Formula	Space group	Case	lab value	Functional	Remark	CBM depth below vacuum [eV]
hexagonal boron nitride	P-6m2, No. 187	nanosheet, 4 layers thick	BN (cubic, F-43m): electron affinity -0.3 eV	LDA	doubtful	1.97
Sb4S3Te3	Cm	(010) surface, 8.2 Å film	-	PBEsol	-	4.10
monoclinic GeSiP2(010) slab	Cm, No. 8	6.9 Å thick	-	BLYP	-	4.35
trigonal GaIn3N3As(11-20) slab	P3m1, No. 156	3.6 Å thick	-	HSE06	-	3.62
InGaP2	Pmn21	(100) surface, 4.0 Å film	-	HSE06@PBE	-	3.43
InGaSSe	P63mc	sheet, 2 layers	-	r²SCAN	doubtful	3.80
Sc2O3	-	(0001) film, about 7 Å thick	-	rSCAN	doubtful	3.49
3C-carborundum(110) slab	F-43m, No. 216	hydrogen-terminated film, 12.3 Å thick	-	r²SCAN	-	3.06
rhombohedral sodium bismuth disulfide(11-20) slab	R-3m, No. 166	4.1 Å thick	-	optB88-vdW	-	2.66
6H-cadmium diiodide	P-3m1, No. 164	nanosheet, 3 layers thick	-	revPBE+D3(BJ)	-	3.69
orthorhombic tin(II) oxide	Pmn2_1, No. 31	nanosheet, 1-layer-thick film	SnO (P4/nmm): electron affinity 3.8 eV (printed film about 4 nm thick, UPS)	LDA	doubtful: it relaxed to a cell whose proportions differ from the given one's by over 8%	3.33
trigonal GaCaGeH(11-20) slab	P3m1, No. 156	6.2 Å thick	-	LDA	-	3.79
hexagonal-diamond germanium(10-10) slab	-	hydrogen-terminated film, 6.9 Å thick	-	PBE	-	3.30
tetragonal cadmium zinc telluride Cd2ZnTe3(100) slab	I-4m2, No. 119	6.9 Å thick	-	PBE	-	3.77
InN	F-43m	(110) surface, 14.3 Å film	InN (P63mc): electron affinity 5.8 eV (approximate)	PBE	-	4.88
O3-type sodium cobalt oxide(11-20) slab	-	5.8 Å thick	-	HSE06	-	2.30